Simulation summary

According to DFT-PBE, ordered In<sub>0.5</sub>Al<sub>0.5</sub>P<sub>0.5</sub>Sb<sub>0.375</sub>As<sub>0.125</sub> (R3m) ((0001) biaxial strain, ε = +1%) (remark: without LO-TO splitting) has a top optical phonon of 403 cm-1.